Calculated properties

crystal & space group & system & theory & remark & result & observed \\
\hline
ZrTaSi2 & Pmmm & - & SCAN & - & electronic DOS in a window of about ±0.2 eV centered on the Fermi energy 0.472 states/eV per atom; ⟨v$_{F}$⟩ 6.266 10⁵ m/s & - \\
HfTi2N3 & P-3m1 & +1.6% biaxial strain in the (11-20) plane, other dimensions held & PBEsol & - & electronic DOS in a window of about ±0.2 eV centered on the Fermi energy 0.369 states/eV per atom; energy difference ΔE with respect to the unstrained lattice 10.43 meV atom⁻¹; mean biaxial stress (tension positive) 10.25 GPa & - \\
Cd$_{3}$Os$_{4}$Si$_{3}$ & No. 12 & - & optB86b-vdW & doubtful: the average over energy may be far from the value at the Fermi level itself, and can even change the other way & electronic DOS in a window of about ±0.2 eV centered on the Fermi energy 0.712 states/eV per atom & - \\
BiNbSe4 & P-4m2 & - & PBEsol & doubtful & electronic DOS in a window of about ±0.2 eV centered on the Fermi energy 0.345 states/eV per atom & - \\
TaScLi$_{2}$ & No. 25 & +1.5% uniaxial strain along [100] & PBE & doubtful: the average over energy may be far from the value at the Fermi level itself, and can even change the other way & electronic DOS in a window of about ±0.2 eV centered on the Fermi energy 0.735 states/eV per atom & - \\
Al$_{7}$Ni & No. 187 & +2.25% biaxial strain in the (0001) plane, other dimensions held & PBEsol & - & electronic DOS in a window of about ±0.2 eV centered on the Fermi energy 0.396 states/eV per atom; energy difference ΔE with respect to the unstrained lattice 9.170 meV atom⁻¹; mean biaxial stress (tension positive) 4.096 GPa & - \\
Mo$_{2}$NbTa & No. 10 & - & PBE & - & electronic DOS in a window of about ±0.2 eV centered on the Fermi energy 0.686 states/eV per atom; ⟨v$_{F}$⟩ 5.874 10⁵ m/s; orientationally averaged unscreened plasma frequency 7.513 eV; orientation-averaged ρλ product 7.057 10⁻¹⁶ Ω m² & - \\
NiWSi$_{4}$ & No. 166 & at 2.5 GPa & PBE & doubtful & electronic DOS in a window of about ±0.2 eV centered on the Fermi energy 0.191 states/eV per atom & - \\
CuAl₂B₆ & C2/m, No. 12 & - & r2SCAN & - & electronic DOS in a window of about ±0.2 eV centered on the Fermi energy 0.165 states/eV per atom & - \\
Ir$_{2}$Ru & No. 38 & - & LDA & - & electronic DOS in a window of about ±0.2 eV centered on the Fermi energy 0.990 states/eV per atom & - \\
MnAu & No. 221 & on the lattice of NiMn & WC & - & electronic DOS in a window of about ±0.2 eV centered on the Fermi energy 0.929 states/eV per atom; ⟨v$_{F}$⟩ 3.924 10⁵ m/s; spin polarisation near the Fermi level -57.06 %; maximum atom-resolved spin moment 3.025 μ_B & unstrained MnAu (body-centred tetragonal, c/a < 1, P4/mmm): ordered moment = 4.2 μB (for Mn) \\
WCa$_{2}$N$_{2}$ & No. 12 & +3% biaxial strain in the (100) plane & r2SCAN & - & electronic DOS in a window of about ±0.2 eV centered on the Fermi energy 0.383 states/eV per atom & - \\